With r2SCAN meta-GGA, we obtain for EuPdTl2 [Cmcm] a 6s-projected electron count per Tl site in the occupied bands of 1.3, a normalized first moment of the occupied Tl 6s projected density of states about EF of -6.71 eV, a 6p-projected electron count per Tl site in the occupied bands of 1.9 and a normalized first moment of the occupied Tl 6p projected density of states about EF of -2.55 eV.
Calculations on SrY5Se6 [C2/m, no. 12] with r2SCAN+rVV10 yield a 4d-projected electron count per Y site in the occupied bands of 2.2, a 4p-projected electron count per Se site in the occupied bands of 4.7 and a normalized first moment of the occupied Se 4p projected density of states about EF of -5.13 eV.
Calculations on Ag3PuCl6 [R-3, no. 148] with r2SCAN+U yield a 4d-projected electron count per Ag site in the occupied bands of 9.9, an occupied Ag 4d band center relative to the valence band maximum of -2.05 eV, a 6d-projected electron count per Pu site in the occupied bands of 1.8, a 5f-projected electron count per Pu site in the occupied bands of 5.3, an occupied Pu 5f band center relative to the valence band maximum of -0.68 eV and a 3p-projected electron count per Cl site in the occupied bands of 5.5.
With r2SCAN+U, we obtain for BaCo(AsO4)2 [R-3, no. 148] a 5p-projected electron count per Ba site in the occupied bands of 6.0, an occupied Ba 5p band center relative to the valence band maximum of -10.24 eV, a 3d-projected electron count per Co site in the occupied bands of 6.9, an occupied Co 3d band center relative to the valence band maximum of -3.58 eV, a 4s-projected electron count per As site in the occupied bands of 0.5 and an occupied As 4s band center relative to the valence band maximum of -8.43 eV.
Calculations on LaPdGa3 [Cmcm, no. 63] with r2SCAN meta-GGA yield a 4s-projected electron count per Ga site in the occupied bands of 1.1, a normalized first moment of the occupied Ga 4s projected density of states about EF of -6.52 eV, a 4p-projected electron count per Ga site in the occupied bands of 2.0 and a normalized first moment of the occupied Ga 4p projected density of states about EF of -3.18 eV.
With r2SCAN meta-GGA, we obtain for VW4Mo2 [P-1, no. 2] a 3d-projected electron count per V site in the occupied bands of 3.9, a normalized first moment of the occupied V 3d projected density of states about EF of -1.80 eV, a 5d-projected electron count per W site in the occupied bands of 4.9, a normalized first moment of the occupied W 5d projected density of states about EF of -2.96 eV, a 4d-projected electron count per Mo site in the occupied bands of 5.2 and a normalized first moment of the occupied Mo 4d projected density of states about EF of -2.87 eV.
Calculations on In15GaSn4 [P4/mmm] with r2SCAN meta-GGA yield a 4p-projected electron count per Ga site in the occupied bands of 1.7, a normalized first moment of the occupied Ga 4p projected density of states about EF of -3.50 eV, a 5s-projected electron count per Sn site in the occupied bands of 1.6, a normalized first moment of the occupied Sn 5s projected density of states about EF of -6.48 eV, a 5p-projected electron count per Sn site in the occupied bands of 2.3 and a normalized first moment of the occupied Sn 5p projected density of states about EF of -3.06 eV.
With r2SCAN meta-GGA, we obtain for LaYCu2GeSi [P3m1, no. 156] a 3p-projected electron count per Si site in the occupied bands of 3.4 and a normalized first moment of the occupied Si 3p projected density of states about EF of -2.41 eV.
Calculations on CsCe2(PO4)3 [R-3c] with r2SCAN meta-GGA yield a 3p-projected electron count per P site in the occupied bands of 1.0, an occupied P 3p band center relative to the valence band maximum of -4.54 eV, a 2p-projected electron count per O site in the occupied bands of 4.9 and an occupied O 2p band center relative to the valence band maximum of -2.26 eV.
With r2SCAN meta-GGA, we obtain for TiTa6Nb [Amm2, no. 38] a 3d-projected electron count per Ti site in the occupied bands of 2.8, a normalized first moment of the occupied Ti 3d projected density of states about EF of -1.18 eV, a 5d-projected electron count per Ta site in the occupied bands of 4.0, a normalized first moment of the occupied Ta 5d projected density of states about EF of -1.71 eV, a 4d-projected electron count per Nb site in the occupied bands of 4.4 and a normalized first moment of the occupied Nb 4d projected density of states about EF of -1.67 eV.
Calculations on LaCoRuSi2 [I-4m2, no. 119] with r2SCAN meta-GGA yield a 5d-projected electron count per La site in the occupied bands of 2.2, a normalized first moment of the occupied La 5d projected density of states about EF of -2.91 eV, a 4f-projected electron count per La site in the occupied bands of 0.2, a normalized first moment of the occupied La 4f projected density of states about EF of -2.07 eV, a 3d-projected electron count per Co site in the occupied bands of 8.0 and a normalized first moment of the occupied Co 3d projected density of states about EF of -1.80 eV.
Calculations on Zr6VSb2 [P-62m, no. 189] with r2SCAN meta-GGA yield a 4d-projected electron count per Zr site in the occupied bands of 3.1, a normalized first moment of the occupied Zr 4d projected density of states about EF of -1.67 eV, a 3d-projected electron count per V site in the occupied bands of 3.9, a normalized first moment of the occupied V 3d projected density of states about EF of -1.50 eV, a 5s-projected electron count per Sb site in the occupied bands of 1.5 and a normalized first moment of the occupied Sb 5s projected density of states about EF of -10.26 eV.